Q: What does rev-vdW-DF2//r²SCAN+rVV10 give for tricarbonyl(1,3-cyclohexadiene)ruthenium adsorbed on a full inhibitor layer of butanethiol (bound by BuSH → C4H9S* + ½ H2; 6.1 per nm²) on Cu (111), bare (supercell area of 1.48 nm²) (remark: not checked against measurements)?
A: The molecular E_ads, negative for exothermic adsorption is -0.34 eV.

Q: What does transition-state theory on rev-vdW-DF2//r²SCAN+rVV10 give for the reaction Hf(NMe2)4 → C8H23HfN4* + H* (by C-H scission; Hf(NMe2)4 = tetrakis(dimethylamido)hafnium) at a full inhibitor layer of pinacolborane (bound by HBpin → BC6H12O2* + ½ H2; 2.7 per nm²) on W (110), bare (1.48 nm² supercell, gas pressure 10 Pa) (remark: not checked against measurements; a product has no bond to the surface, and might desorb; assumes that the H is carried off; with estimated vibrations)?
A: The log10 of the site-normalized net reaction rate in s⁻¹ at 150 °C, with competing channels neglected is -25.7, the log10 of the site-normalized net reaction rate in s⁻¹ at 250 °C, with competing channels neglected is -22.1 and the log10 of the site-normalized net reaction rate in s⁻¹ at 350 °C, with competing channels neglected is -19.6.

Q: What does r²SCAN+rVV10 give for TiI4 adsorbed on a full inhibitor layer of butanethiol (bound by BuSH → C4H9S* + ½ H2; 5.6 per nm²) on bare TiN(100) (1.78 nm² cell) (remark: its electronic state is in doubt; the reference layer relaxed to a lower form)?
A: The shortest distance from the molecule's I to an inhibitor's H is 3.18 Å, the height of the precursor Ti atom above the topmost heavy atom of the undisturbed layer is 4.0 Å and the net Bader charge of the adsorbed molecule is -0.16 e.

Task: estimate the transition-state theory on optB88-vdW//r²SCAN+rVV10 result for the reaction Si-H* + Hf(MeCp)2Me(OMe) → Si-Hf(MeCp)2(OMe)* + CH4 (Hf(MeCp)2Me(OMe) = methoxo(methyl)bis(methylcyclopentadienyl)hafnium) on (110) face of silicon in which every outermost atom carries one hydrogen atom (1.25 nm² supercell, gas pressure 10 Pa) (remark: r2SCAN+rVV10 missed its lab check on sticking probabilities).
Answer: log10 of the site-normalized net reaction rate in s⁻¹ at 150 °C, with competing channels neglected -11.6, log10 of the site-normalized net reaction rate in s⁻¹ at 250 °C, with competing channels neglected -9.9, log10 of the site-normalized net reaction rate in s⁻¹ at 350 °C, with competing channels neglected -8.7 and log10 of the site-normalized net reaction rate in s⁻¹ at 450 °C, with competing channels neglected -7.8

Task: estimate the transition-state theory on rev-vdW-DF2//r²SCAN+rVV10 result for the reaction Hf(NMe2)4 → C8H23HfN4* + H* (by C-H scission; Hf(NMe2)4 = tetrakis(dimethylamido)hafnium) at a full inhibitor layer of pentanenitrile (bound by BuCN → C5H8N* + ½ H2; 2.5 per nm²), less one molecule per cell, on Ru (0001), bare (1.57 nm² supercell, gas pressure 10 Pa) (remark: not checked against measurements; a higher saddle may lie on the way; an unconfirmed saddle; with estimated vibrations).
Answer: activation energy of the reaction from the adsorbed state, from the local Arrhenius slope at 250 °C 0.25 eV, lg(k/s⁻¹) for the reaction starting from the adsorbed state, 250 °C 10.7 and log10 of the reaction probability at 250 °C 0.0

Task: estimate the transition-state theory on optB88-vdW//r²SCAN+rVV10 result for the reaction Hf(NMe2)4 → HfC6H18N3* + C2H6N* (Hf(NMe2)4 = tetrakis(dimethylamido)hafnium) at a full inhibitor layer of butanethiol (bound by BuSH → C4H9S* + ½ H2; 5.0 per nm²) on (2×1)-O/Mo(110) with 1/2 ML of O at 3-fold sites (1.82 nm² supercell, gas pressure 10 Pa) (remark: not checked against measurements; from a constrained structure, not a true saddle; the inhibitors move aside, over an unknown barrier; with estimated vibrations).
Answer: lg(k/s⁻¹) for the reaction starting from the adsorbed state, 250 °C -52.7

Q: What does transition-state theory on optB88-vdW//r²SCAN+rVV10 give for MoCl5 adsorbed on a full inhibitor layer of aniline (bound by aniline + OH* → C6H6N* + H2O; 4.9 per nm²), less one molecule per cell, on (0001)-oriented wurtzite ZnO with a hydroxyl-terminated surface carrying 5.6 bridged OH groups/nm² (supercell area of 1.44 nm²) (remark: not checked against measurements; the adsorbed precursor is ionized, so this holds only at about one per cell; the polar slab has an unscreened field; with estimated vibrations)?
A: The Arrhenius activation energy Ea,des for desorption of the intact molecule, T = 400 °C is 0.96 eV, the log10 k_des (k_des in s⁻¹) for desorption of the intact molecule at 250 °C is 7.2, the log10 k_des (k_des in s⁻¹) for desorption of the intact molecule at 400 °C is 9.3 and the log10 k_des (k_des in s⁻¹) for desorption of the intact molecule at 550 °C is 10.6.

Q: What does transition-state theory on r²SCAN+rVV10 give for HfCl4 adsorbed on a full inhibitor layer of acetic acid (bound by AcOH + OH* → C2H3O2* + H2O; 4.5 per nm²) on hydroxylated monoclinic ZrO2(-111), with 4.5 bridging OH per nm² (1.33 nm² cell) (remark: not checked against measurements; the adsorbed precursor has a lower state, perhaps behind a barrier; with estimated vibrations)?
A: The log10 of the attempt frequency for molecular desorption in s⁻¹ at 250 °C is 17.3.

Task: estimate the RPBE//r²SCAN+rVV10 result for the reaction Ru(EtCp)2 → Ru(EtCp)* + EtCp* (Ru(EtCp)2 = bis(ethylcyclopentadienyl)ruthenium) on bare TiC(100) (1.21 nm² cell) (remark: not checked against measurements).
Answer: reaction energy with the products still adsorbed and the surface annealed, referenced to the separated reactants 1.32 eV

Q: What does optB88-vdW//r²SCAN+rVV10 give for MoO2Cl2 adsorbed on a full inhibitor layer of (dimethylamino)trimethylsilane (bound by SiMe3(NMe2) → SiC5H14N* + ½ H2; 2.0 per nm²) on bare tetragonal W2N(001), of the β-Mo2N type (1.46 nm² cell) (remark: not checked against measurements; its electronic state is in doubt; the slab has a lower form)?
A: The molecular E_ads, negative for exothermic adsorption is -5.48 eV.

Q: What does transition-state theory on HSE06-D3(BJ)//r²SCAN+rVV10 give for the reaction O-H* + Si(NCO)4 → O-Si(NCO)3* + HNCO at a full inhibitor layer of (dimethylamino)trimethylsilane (bound by SiMe3(NMe2) + H* → SiC3H9* + C2H7N; 0.7 per nm²) on methyl-terminated amorphous SiO2 with residual OH (2.8 Si-CH3 and 1.4 OH per nm²), a model of SiOCH (1.45 nm² supercell, gas pressure 10 Pa) (remark: not checked against measurements; one patch of a glass that a learned potential made; the slab may have a lower form; with estimated vibrations)?
A: The activation energy of the reaction from the adsorbed state, from the local Arrhenius slope at 250 °C is 1.80 eV, the lg(k/s⁻¹) for the reaction starting from the adsorbed state, 250 °C is -6.3, the common logarithm of the rate coefficient for the reverse process (per second) at 250 °C is -4.3, the Arrhenius activation energy for desorption of the gaseous product at 250 °C is 0.27 eV, the log10 of the rate coefficient for desorption of the gaseous product in s⁻¹ at 250 °C is 12.6 and the log10 of the reaction probability at 250 °C is -17.0.

Task: estimate the transition-state theory on HSE06-D3(BJ)//r²SCAN+rVV10 result for the reaction C7H18NO3Si* + H* → C7H19NO3Si at a full inhibitor layer of (3-aminopropyl)triethoxysilane (bound by APTES + H* → SiC7H18NO2* + C2H6O; 1.7 per nm²) on amorphous HfO2 with 6.7 OH per nm² (1.19 nm² cell) (remark: r2SCAN+rVV10 missed its lab check on layers' densities and losses; one patch of a glass that a learned potential made; the reference surface relaxed to a lower form).
Answer: Arrhenius Ea,fwd at 250 °C 1.22 eV, log10 of the forward reaction rate constant in s⁻¹, T = 250 °C 1.5, common logarithm of the rate coefficient for the reverse process (per second) at 250 °C 12.5, Arrhenius activation energy for desorption of the gaseous product at 250 °C 2.86 eV and log10 of the rate coefficient for desorption of the gaseous product in s⁻¹ at 250 °C -5.1

Q: What does transition-state theory on rev-vdW-DF2//r²SCAN+rVV10 give for the reaction CoCp(CO)2 → Co(CO)2* + C5H5* (CoCp(CO)2 = dicarbonyl(cyclopentadienyl)cobalt) at a full inhibitor layer of butanethiol (bound by BuSH → C4H9S* + ½ H2; 6.1 per nm²) on bare Co(0001) (1.47 nm² cell, gas at 10 Pa) (remark: not checked against measurements; from a constrained structure, not a true saddle; the final products' energy is unknown; the inhibitors move aside, over an unknown barrier; the top may be a constrained point on the way into the layer; with estimated vibrations)?
A: The log10 of the site-normalized net reaction rate in s⁻¹ at 150 °C, with competing channels neglected is -48.2, the log10 of the site-normalized net reaction rate in s⁻¹ at 250 °C, with competing channels neglected is -39.2 and the log10 of the site-normalized net reaction rate in s⁻¹ at 350 °C, with competing channels neglected is -33.1.

Task: estimate the transition-state theory on ωB97M-V//r²SCAN+rVV10 result for the reaction HfCl4 → HfCl3* + Cl* at a full inhibitor layer of aniline (bound by aniline + OH* → C6H6N* + H2O; 3.3 per nm²), less one molecule per cell, on hydroxylated hexagonal La2O3(0001), with 10.0 OH per nm² (1.20 nm² cell, gas at 10 Pa) (remark: not checked against measurements; from a constrained structure, not a true saddle; the inhibitors move aside, over an unknown barrier; the slab has a lower form; the surface has many forms, and lower ones may exist; with estimated vibrations).
Answer: lg(k/s⁻¹) for the reaction starting from the adsorbed state, 250 °C 9.3

Q: What does optB88-vdW//r²SCAN+rVV10 give for the reaction [C4H9S]* + Ru(tmm)(CO)3 → [C4H9S]Ru(tmm)(CO)2* + CO (Ru(tmm)(CO)3 = tricarbonyl(trimethylenemethane)ruthenium) at a full inhibitor layer of butanethiol (bound by BuSH + OH* → C4H9S* + H2O; 5.7 per nm²) on wurtzite CoO(0001) with 5.7 bridging OH per nm² (a model of cobalt's native oxide) (1.40 nm² cell) (remark: not checked against measurements; from a constrained structure, not a true saddle; this method nearly closes the oxide's gap)?
A: The ΔE‡ relative to the separated reactants is 6.12 eV and the surface reaction barrier starting from the adsorbed state is 6.62 eV.

Task: estimate the r²SCAN+rVV10 result for the reaction Ru(dmpd)* + H2 → RuH* + Hdmpd on amorphous Si3N4 with 4.3 NH2 and 4.3 NH per nm², carrying the product of N-H* + Ru(dmpd)2 → N-Ru(dmpd)* + Hdmpd (supercell area of 1.16 nm²) (remark: its edge-sharing tetrahedra may be unusually reactive; one patch of a glass that a learned potential made; the precursor's own reaction is doubtful; the slab has a lower form).
Answer: d(Ru–H) of the new bond in the product 1.62 Å

Q: What does HSE06-D3(BJ)//r²SCAN+rVV10 give for the reaction O-H* + MoO2(acac)2 → O-MoO2(acac)* + Hacac (MoO2(acac)2 = bis(acetylacetonato)dioxomolybdenum) at a full inhibitor layer of bis(dimethylamino)dimethylsilane (bound by SiMe2(NMe2)2 + H* → SiC4H12N* + C2H7N; 1.8 per nm²) on a-Al2O3 (7.2 OH/nm²) (supercell area of 1.11 nm²) (remark: not checked against measurements; a higher saddle may lie on the way; an unconfirmed saddle; crowded by its periodic images; one patch of a glass that a learned potential made; the slab has a lower form)?
A: The surface reaction barrier starting from the adsorbed state is 0.87 eV.

Q: What does rev-vdW-DF2//r²SCAN+rVV10 give for the reaction O-H* + MoF6 → O-MoF5* + HF (with that O pulled off the surface in the product's settled form) on a-InGaZnO4 (6.9 OH/nm²) (supercell area of 1.16 nm²) (remark: not checked against measurements; one patch of a glass that a learned potential made; the slab has a lower form)?
A: The energy of the separated products relative to the separated reactants, with surface annealing is -0.71 eV.

Task: estimate the transition-state theory on rev-vdW-DF2//r²SCAN+rVV10 result for the reaction O-[C5H13O2Si]* + HfCl4 → O-HfCl3* + [C5H13O2Si]Cl* at a full inhibitor layer of trimethoxy(propyl)silane (bound by Si(nPr)(OMe)3 + H* → SiC5H13O2* + CH4O; 2.0 per nm²) on amorphous TiO2 with 4.1 OH per nm² (1.46 nm² cell, gas at 10 Pa) (remark: not checked against measurements; from a constrained structure, not a true saddle; one patch of a glass that a learned potential made; the product can fall back, so it assumes a further step that takes 1 s; the top may be a constrained point on the way into the layer; with estimated vibrations).
Answer: log10 of the site-normalized net reaction rate in s⁻¹ at 150 °C, with competing channels neglected -9.0, log10 of the site-normalized net reaction rate in s⁻¹ at 250 °C, with competing channels neglected -9.2 and log10 of the site-normalized net reaction rate in s⁻¹ at 350 °C, with competing channels neglected -9.9

Task: estimate the transition-state theory on optB88-vdW//r²SCAN+rVV10 result for the reaction Hf(MeCp)2Me(OMe) → Hf(MeCp)2(OMe)* + Me* (Hf(MeCp)2Me(OMe) = methoxo(methyl)bis(methylcyclopentadienyl)hafnium) on clean NiAl(110) surface (0.92 nm² supercell, gas pressure 10 Pa) (remark: r2SCAN+rVV10 missed its lab check on sticking probabilities; with estimated vibrations).
Answer: lg(k/s⁻¹) for the reaction starting from the adsorbed state, 250 °C -0.2

Q: What does ωB97M-V//r²SCAN+rVV10 give for the reaction O-H* + MoO2Cl2 → O-MoO2Cl* + HCl at a full inhibitor layer of acetic acid (bound by AcOH + OH* → C2H3O2* + H2O; 4.1 per nm²), less one molecule per cell, on amorphous MoO3 with 4.1 OH/nm² (model of the native oxide on Mo) (supercell area of 1.46 nm²) (remark: not checked against measurements; a structure isn't fully relaxed; from a constrained structure, not a true saddle; one patch of a glass that a learned potential made; the reference layer relaxed to a lower form)?
A: The ΔE‡ relative to the separated reactants is -0.21 eV, the surface reaction barrier starting from the adsorbed state is 0.44 eV and the transition-state energy difference between the inhibited and uninhibited surfaces (inhibited − uninhibited, each at its best site) is -0.53 eV.